## Zn3S2Se (space group Cmc21), In substituting for Zn (site 3 of 3), 16.7% In
LDA results
remark: doubtful
net spin moment of the cell: 0.254 μB
largest spin moment on one atom: 0.046 μB

## Pt<sub>2</sub>NiAg, thin film exposing the (11-20) face, around 8 angstroms thick, outermost silver swapped out for zinc
PBEsol results
density of states within about 0.2 eV of the Fermi level: 1.354 states/eV per atom
spin polarisation near the Fermi level: -52.12 %
largest spin moment on one atom: 0.866 μB

## pyrite-type RuO<sub>2</sub>, Ir at the Ru position, substituted fraction x = 1/8
r2SCAN results
remark: doubtful
substitution energy: 0.58 eV

## (0 0 1)-oriented V<sub>6</sub>W<sub>5</sub>Mo surface (space group Immm, no. 71), 19.3 Å thick
HSE06 results
remark: doubtful: it includes the strain energy of another functional's geometry
surface energy: 3.29 J/m²